DFT results

matlockite-type bismuth oxide bromide by DFT-r2SCAN (remark: without LO-TO splitting) => highest-frequency Γ mode without LO–TO splitting 476 cm^-1
Ga$_5$N$_2$As$_3$ (space group R3m, #160), at 6 GPa by DFT-HSE06 => calculated electronic band gap 0.0 eV